Computed values

cubic perovskite BaMoO$_{3}$ (Pm$\bar{3}$m, no. 221), substitutional Ag on the Mo site (Ag$_\text{Mo}$), substituted fraction x = 1/8 by PBEsol (remark: doubtful) -> substitution energy E$_{sub}$ 4.54 eV
Sb$_{4}$STe$_{5}$ (Pm, no. 6), substitutional Br on the Te site (Br$_\text{Te}$) (site 2 of 5), substituted fraction x = 1/20 by HSE06+D3(BJ) -> calculated largest eigenvalue gap in the neighborhood of the Fermi level 0.597 eV, calculated HOMO-LUMO gap 0.000 eV